film of fcc platinum(110) on tetragonal AgIn$_5$Se$_8$(001)
functional: r2SCAN+rVV10
shortest distance across: 2.43 Å
interface dipole: -0.275 eV

film of bcc molybdenum(110) on tetragonal zinc phosphide (001)
functional: r2SCAN+rVV10
shortest distance across: 2.38 Å
interface dipole: 1.51 eV

P-3m1 Sc2C(0001) on R-3m RbLuO2(0001)
functional: r2SCAN+rVV10
shortest distance across: 4.55 Å
interface dipole: 2.73 eV

Fm-3m Cu(110) on R3c BiAlO3(11-20)
functional: r2SCAN+rVV10
shortest distance across: 1.91 Å

Cmcm ZrGe2(010) on I-42d CaGeN2(001)
functional: r2SCAN+rVV10
shortest distance across: 2.26 Å
interface dipole: 0.621 eV

film of tetragonal Ti$_5$Te$_4$(110) on zircon-type hafnium silicate (110)
functional: r2SCAN+rVV10
shortest distance across: 2.10 Å
interface dipole: -0.191 eV

Fm-3m Co(111) on P-62m CaAgAs(10-10)
functional: r2SCAN+rVV10
shortest distance across: 2.44 Å
interface dipole: 1.59 eV

film of fcc gold(100) on cubic chromium nitride (100)
functional: r2SCAN+rVV10
shortest distance across: 2.41 Å
interface dipole: 1.32 eV

film of trigonal erbium oxyselenide (0001) on cubic silicon(111), lattice match 2
functional: r2SCAN+rVV10
shortest distance across: 1.74 Å

film of perovskite Ti$_3$AlC(100) on cubic zinc sulfide (110)
functional: r2SCAN+rVV10
shortest distance across: 2.12 Å
interface dipole: 0.199 eV

film of hexagonal hafnium(0001) on phase III potassium nitrate (11$\bar{2}$0)
functional: r2SCAN+rVV10
shortest distance across: 2.02 Å
interface dipole: 1.51 eV

P4/mmm NbRu(101) on F-43m YNiSb(110)
functional: r2SCAN+rVV10
shortest distance across: 2.47 Å
interface dipole: 1.06 eV